Calculated properties

crystal  space group  case  theory  electronic density of states near the Fermi level (within about 0.4 eV) [states/eV per atom]
tetragonal Zr5Te4  No. 87  Au-for-Zr substitution (AuZr) (12-fold site), 1 out of 15  r²SCAN  0.546